## VWCN in Pm
MACE-MPA-0 (machine-learned potential) results
atomic volume: 10 Å^3/atom

## SiGe in P6₃mc, +1% biaxial strain in the (10-10) plane
PET-MAD-S 1.6 (machine-learned potential) results
lowest Γ-point phonon frequency excluding acoustic modes (imaginary reported as negative): 65.09 1/cm

## V3ZrS5Te3 in P3m1
rVV10 results
net magnetic moment μ: 0.3 μB/atom

## Ir₃Si₂ in C2/m
AM05 results
computed band gap: 0.0 eV

## PbCdSb₂ in I4̄2d
revTPSS results
density of electronic states g(E) within roughly 0.4 eV on either side of the Fermi level: 0.188 states/eV per atom

## Rb₂CsSbF₆ in R3
CAM-B3LYP results
lowest Γ-point phonon frequency excluding acoustic modes (imaginary reported as negative): 61.52 1/cm

## Ba6ZrO8 in Fm-3m
SOGGA results
average high-frequency dielectric constant: 4.012
directionally averaged long-wavelength refractive index: 2.003
birefringence (ne − no): 0.000

## SiSn3O8 in C2/m
PBEsol results
G_Hill: 105.3 GPa
VRH-averaged elastic modulus E: 269.9 GPa
polycrystalline Poisson's ratio ν (Hill average): 0.282
longitudinal wave velocity of the polycrystalline aggregate: 7.332 km s⁻¹
polycrystalline shear wave velocity: 4.043 km s⁻¹

## MgNa₂KH₅ in Immm
PBEsol results
electron effective mass: 0.51 m0

## Pd₂ZnSi₂ in C2/m
r2SCAN+SOC results
atomic volume: 16 Å^3/atom

## MoLuO₄Cl in P1̄, +2% biaxial strain in the (001) plane
DSH+SOC results
computed band gap: 5.3 eV

## LuSnO2 in C2/m
HSE06 results
computed band gap: 0.0 eV